DFT results

half-Heusler ScPtSb / HSE06+D3 / formation energy with respect to competing phases: -273 meV per atom
CaMgTe2 (space group R-3m) / DD-r2SCANH with spin-orbit coupling / computed bandgap energy: 2.67 eV
KWO$_3$ (space group #221) / r²SCAN / ρ: 7.45 g/cm^3 / formation energy with respect to competing phases: -8 meV per atom / E$_{coh}$: 5.80 eV/atom / electronic DOS g(E$_F$): 0.20 per eV per atom
Li$_2$PbGeS$_4$ (space group #121) / r2SCAN with spin-orbit coupling / valence-band-edge spin splitting calculated with r²SCAN: 0.000 meV / Rashba spin-orbit coupling strength at the top of the valence band in r2SCAN: 0.02 eV Å / conduction-band-edge spin splitting calculated with r²SCAN: 1376 meV / valley splitting at the valence band maximum (r2SCAN): 0.000 meV
BaPbBr$_2$F$_2$ (space group #99) / HSE / computed smallest direct gap: 4.39 eV
Ti$_4$CNF$_4$ (space group #10) / GGA-PBEsol / net magnetization: 0.00 μB per atom
Mg$_5$SnSb$_2$ (space group #166) / HSE / computed bandgap energy: 0.22 eV
BiFeS (space group #14), treated as non-magnetic / r²SCAN / ρ: 9.27 g/cm^3 / E$_{coh}$: 3.39 eV/atom